Calculated properties

Task: estimate the r²SCAN+rVV10 result for a cluster of 5 Co atoms on α-cristobalite SiO2(101) terminated by 2.4 OSi(CH3)3 and 2.4 OH groups per square nanometer (remark: this method missed its lab check; reactions weren't searched for, so a lower one may exist).
Answer: ΔE (surface-bond-breaking vs lowest-energy intact configuration) -1.91 eV

Task: estimate the r²SCAN+rVV10 result for Rh_3 on NH-terminated TiN(111), NH filling every site of the next N layer (remark: an idealized termination; this method missed its lab check; reactions weren't searched for, so a lower one may exist).
Answer: ΔE (surface-bond-breaking vs lowest-energy intact configuration) -3.77 eV

Q: What does r²SCAN+rVV10 give for a tin cluster of 4 atoms on Ru(0001) precovered with a complete H layer in fcc threefold hollows (remark: this method missed its lab check; reactions weren't searched for, so a lower one may exist)?
A: The ΔE (surface-bond-breaking vs lowest-energy intact configuration) is 0.63 eV.

Q: What does r²SCAN+rVV10 give for Ir_3 on Si(111):CH3, one CH3 per outermost Si atom (remark: this method missed its lab check; reactions weren't searched for, so a lower one may exist)?
A: The ΔE (surface-bond-breaking vs lowest-energy intact configuration) is -9.90 eV.